First-principles data

Within r²SCAN, TaNbRh2 (P4/mmm) is found to have a computed Eg of 0.00 eV.
PbAsO₂Cl (#19) was studied in HSE, where its computed Eg equals 4.48 eV.
Bi₄V₂O₁₁ (#8) was studied in GW (G0W0@r2SCAN), where its computed Eg equals 4.14 eV.
CrPuO₄(OH)₂ (#2) was studied in HSE, where its computed Eg equals 1.34 eV.